Calculated properties

1. Mo(NH3)(PF3)2* → Mo(NH3)(PF3)* + PF3* on the Mo/N-terminated β-Mo2N(001) surface: rev-vdW-DF2 (remark: this method puts whole depositions too far uphill) reaction energy (each species adsorbed separately) 0.52 eV
2. amorphous Ga-Zn oxide (Ga:Zn = 5:1), Ga atom (neighbours O at 1.82, 1.84 and 1.90 Å; H at 1.80 Å; nearest metal Ga at 2.70 Å; 1.58 Å from the defect) at an O vacancy holding one H (charge 0; as H on metal; the missing O was bonded to 3 Ga and 1 Zn; nearest metals Ga at 1.6 Å, Ga at 1.9 Å, Ga at 2.0 Å, Zn at 2.6 Å and Ga at 3.5 Å): LAK on r2SCAN geometries (remark: not checked against measurements; a learned potential made the glass; the isotropic part lacks core polarization; this form is never the stable one in HSE06) isotropic ⁶⁹Ga hyperfine coupling 378 MHz, principal ⁶⁹Ga hyperfine value (smallest in size) 340 MHz, principal ⁶⁹Ga hyperfine value (middle in size) 342 MHz, principal ⁶⁹Ga hyperfine value (largest in size) 452 MHz
3. IrAl (Pm-3m), Ar migration by the interstitial mechanism: r2SCAN+rVV10 + harmonic transition-state theory on rescaled r2SCAN geometries and vibrations (remark: not checked against measurements; the real crystal is probably full of vacancies, unlike this ideal one; the small cell strains the interstitial, raising its energy; the small cell strains the saddle, raising its energy; most of the impurity would be trapped at vacancies, so a measured diffusivity would be lower) log10 of the diffusivity in m²/s (100 °C) -13.2, log10 of the diffusivity in m²/s (400 °C) -10.4, log10 of the diffusivity in m²/s (800 °C) -9.1, activation energy of diffusion (Arrhenius slope at 400 °C) 0.46 eV, log10 of the diffusion prefactor D0 in m²/s (400 °C) -7.0
4. outward O diffusion at NiSi(010) (Ni/Si termination), axes b < a < c, the most weakly bound atom of an adsorbed layer of 10.4 O atoms/nm² (6 per cell), with the others left on the surface, from its most stable site 2.15 to 4.3 Å deep to that up to 2.15 Å deep: BEEF-vdW on rescaled rev-vdW-DF2 geometries (remark: not checked against measurements) overall barrier (without zero-point energy) 0.27 eV
5. amorphous Si3N4 with 4.3 NH2 and 4.3 NH per nm², etch step (*N)3SiF + HF(g) → (*N)2SiF2 + *NH (HF breaking the Si-N back bond, with a neighbouring group of the surface as the proton's relay), at the Si that starts bonded to F at 1.60, N at 1.73, N at 1.76 and N at 1.78 Å, whose 1.78 Å bond breaks, 1.16 nm² cell: RPBE//r2SCAN+rVV10 (remark: r2SCAN+rVV10 missed its lab check on barriers; a higher saddle may lie on the way; its edge-sharing tetrahedra may be unusually reactive; one patch of a glass that a learned potential made; one site of one small amorphous model; the surface is metastable, as it has a lower form) activation barrier (from the adsorbed state) 1.60 eV, transition-state energy (relative to the separated reactants) 1.12 eV, reverse barrier 2.69 eV
6. a-GaZnO (Ga:Zn = 1:5), O atom (bonded to 4 Zn; 3.27 Å from the defect) at interstitial H (charge +1; as a hydroxyl; nearest metals Zn at 2.5 Å, Ga at 2.5 Å, Zn at 2.5 Å, Zn at 2.6 Å and Zn at 2.7 Å): LAK on r2SCAN geometries (remark: such values missed their lab check; a learned potential made the glass) quadrupole coupling C_Q of ¹⁷O 1.48 MHz
7. Pt(MeCp)Me3 adsorbed on GaN(0001), with OH on three in four of the top Ga atoms and H2O on the rest, coverage 0.95 per nm², intact: rev-vdW-DF2//r2SCAN+rVV10 (remark: not checked against measurements; the slab has an unscreened polarization field; the surface is metastable, as it has a lower form) adsorption energy (negative if bound) -0.52 eV
8. amorphous oxide with a metal composition of In:Ga:Zn = 1:3:6, Ga atom (bonded to 4 O; 2.66 Å from the defect) at an O vacancy (charge 0; the missing O was bonded to 2 Ga and 2 Zn; nearest metals Ga at 1.5 Å, Zn at 1.6 Å, Zn at 2.3 Å, Ga at 2.7 Å and Ga at 3.5 Å): r²SCAN (remark: not checked against measurements; a learned potential made the glass; with the core hole its sign may differ) initial-state Ga 1s binding-energy shift (relative to its element's mean in the defect-free film) 0.31 eV, initial-state Ga 1s binding-energy shift (relative to the same atom without the defect) 0.30 eV
9. a-InZnO (In:Zn = 1:1), In atom (bonded to 4 O; 3.82 Å from the defect) at an O vacancy holding one H (charge +1; as H on metal; the missing O was bonded to 3 In and 1 Zn; nearest metals Zn at 1.8 Å, In at 2.2 Å, In at 2.3 Å, In at 2.8 Å and In at 2.9 Å): r²SCAN (remark: such values missed their lab check, which had only other elements; a learned potential made the glass) quadrupole coupling C_Q of ¹¹⁵In 273 MHz, field-gradient asymmetry η 0.29
10. the gas-phase dissociative ionization e⁻ + SbCl2(SMe) → SbCl2 + SMe⁺ (rearranged) + 2 e⁻: PBE0-D3(BJ)//ωB97X-D3(BJ) (remark: not checked against measurements) thermochemical threshold energy at 0 K 10.52 eV
11. an N dangling bond (backed by two Si) near the interface of SiO2 on Si3N4, 2.8 Å into the amorphous Si3N4 from interface 2, total charge 0, reaction: N-H → bare N + H on a nearby anion: RPBE (remark: one path at one site in one model; not checked against measurements) reaction energy (final less initial state) 1.30 eV
12. slab model of the orthorhombic Pca21 ZrO2 (101) surface (free-standing, 8 cation layers), polar axis along c, 1 O replaced by NH on each surface per 37 Å² cell: r2SCAN+rVV10 (remark: not checked against measurements; the bare film is only metastable; it may have no barrier to the lower form; sensitive to the arrangement of H; only metastable) change in ionisation energy from the bare film (from the bulk band edge, mean of both faces) -0.60 eV
13. Nb2N (P-31m, no. 162), Sb diffusion via vacancies, substituting for Nb, as a complex with a vacant Nb site: r²SCAN Bader charge of Sb (at the transition state) -0.09 e, magnetic moment of Sb (at the transition state) 0 μB, relaxation volume (at the transition state) 3.1 Å³, shortest Sb-N distance (at the transition state) 2.30 Å, shortest Sb-Nb distance (at the transition state) 2.84 Å
14. InAlP2:Te (space group P-4m2) with Te substituting 3.12% of P, [Te_P] = 6.8×10²⁰ cm⁻³, atomically ordered alloy, neutral dopants on a regular lattice, r2SCAN cell of the dopant-free crystal, SOC off: r²SCAN (remark: not checked against measurements) shift of the valence band edge on doping (aligned at the host's cores) -0.039 eV, spectral weight kept by the valence band edge 99 %, share of the valence band edge on Te 3.1 %, shift of the conduction band edge on doping (aligned at the host's cores) -0.067 eV, spectral weight kept by the conduction band edge 94 %, share of the conduction band edge on Te 1.6 %
15. IM3 in the aqueous-phase attack of H3PO4 on the Zr-O bond of Zr(OH)3-OZr(OH)3 (ZrO2 cluster model), 1 further explicit water, etchant at 1 mol/L, a path on which the metal first binds the new group; at this point: with the bond whole and a new group other than water on the metal: B3LYP-D4/C-PCM Zr-O distance (bond to the leaving group) 2.104 Å
16. gaseous InClI2, name: chlorodiiodoindium: G0W0@ωB97X-D3(BJ)//ωB97X-D3(BJ) (remark: not checked against measurements) binding energy of occupied level 8 (counted from the highest, with levels of like energy grouped) 21.4 eV, binding energy of occupied level 9 (counted from the highest, with levels of like energy grouped) 24.3 eV, binding energy of occupied level 10 (counted from the highest, with levels of like energy grouped) 26.2 eV, binding energy of occupied level 11 (counted from the highest, with levels of like energy grouped) 26.4 eV
17. Cu (Fm-3m, no. 225), cleavage along a (100) plane doped with Ir at Cu sites, Ir areal density 3.92 nm⁻², i.e. 1 per 4 in-plane primitive cells, uncharged cell, interlayer spacing 1.79 Å at the cut: r²SCAN rigid separation energy (at a rigid opening of 0.25 Å) 0.308 J/m², rigid separation energy (at a rigid opening of 0.45 Å) 0.786 J/m², rigid separation energy (at a rigid opening of 0.56 Å) 1.078 J/m², rigid separation energy (at a rigid opening of 0.65 Å) 1.318 J/m², rigid separation energy (at a rigid opening of 0.9 Å) 1.941 J/m², rigid separation energy (at a rigid opening of 1.4 Å) 2.856 J/m²
18. amorphous oxide with a metal composition of In:Ga:Zn = 2:3:1, O atom (bonded to 3 In and 1 Zn; 3.35 Å from the defect) at an O vacancy (charge 0; the missing O was bonded to 2 In, 1 Ga and 1 Zn; nearest metals Zn at 1.4 Å, In at 1.8 Å, In at 2.3 Å, Ga at 2.7 Å and Ga at 3.8 Å): r²SCAN (remark: not checked against measurements; a learned potential made the glass; with the core hole its sign may differ) initial-state O 1s binding-energy shift (relative to its element's mean in the defect-free film) 0.26 eV, initial-state O 1s binding-energy shift (relative to the same atom without the defect) -0.08 eV
19. bare MgO(100), ordered monolayer of the phosphonic acid C6H7O3P (R-PO(OH)2 → RPO3H* + H*, R = phenyl, H* on a surface anion), 3.79 molecules per nm², 2 per cell: optB88-vdW on rev-vdW-DF2 geometries (remark: this kind of calculation missed its lab check; such changes were mostly too negative; protons moved, so the layer isn't quite the equation's product; the molecules pull a cation off the surface, and may etch it) change in work function on coating (the step in the vacuum level, with no band bending) -0.70 eV
20. 4H-SiC (P63mc), Al on Si's site next to Si on C's site, on the quasi-cubic site of C and the quasi-cubic site of Si, net spin 1 μB at charge 0 and 0 μB at charge -1: HSE (remark: the pair isn't bound at some charges; such barriers missed their lab check, and real ones can be far lower) classical capture barrier from the configuration-coordinate curves (electron capture at charge 0) 0.91 eV, Marcus capture barrier (electron capture at charge 0) 0.96 eV, classical capture barrier from the configuration-coordinate curves (hole capture at charge -1) 0.88 eV, Marcus capture barrier (hole capture at charge -1) 0.61 eV
21. Sn on Zr's site in amorphous Zr41Si11N48, mean over sites: PBEsol on r2SCAN geometries (remark: not checked against measurements; a learned potential made the glass; some hops end in hardly any well; sites were chosen for an easy hop of the host's atom) barrier to hop into a neighbouring Zr vacancy 0.96 eV
22. bilayer of GaSe-type Ga2SSe (S-Ga-Ga-Se from the bottom) on ZrS2 with its upper layer shifted 5/12 of the cell's long diagonal from AbC CaaC stacking, sites lettered bottom to top, anions in capitals, strained to a common lattice, AbC AbbA at 1/3: r2SCAN+rVV10 (remark: not checked against measurements) energy relative to AbC AbbA stacking 10.38 meV per unit cell, interlayer spacing between the facing atomic planes 3.125 Å, electrostatic potential step (vacuum above minus below) 264.8 mV
23. HfO2 (Pca21), Zr on Hf's site next to Zr on Hf's site, charge -1, spin 1/2, about C1 symmetry, nucleus: Zr with 7 O at 2.08 to 2.40 Å, part of the defect, 3.23 Å from the atom with the most spin: PBEsol on HSE06 geometries (remark: not checked against measurements; the electron may be partly the host's own) quadrupole coupling eQVzz/h of ⁹¹Zr -16.0 MHz
24. ordered Hf0.5Zr0.5O2 (Pc, no. 7), nearest-neighbor La_Hf–Si_Hf pair, polar orthorhombic phase, Hf and Zr in alternate (001) planes, charge 0, spin 1/2, about C1 symmetry, nucleus: Zr with 7 O at 2.05 to 2.26 Å, 2.26 Å from the atom with the most spin: PBEsol on HSE06 geometries (remark: a lower, rearranged state exists) quadrupole coupling eQVzz/h of ⁹¹Zr -42.1 MHz, net spin on the atom (in its Voronoi cell) -0.008 electrons